DFT results

r2SCAN+rVV10 run on Y₃GePo₂ (P3̄m1, #164) finished: formation energy from the elements = -1.2 eV/atom
r2SCAN+rVV10 run on β-CsBiS2 (P21/c) finished: formation energy from the elements = -0.9 eV/atom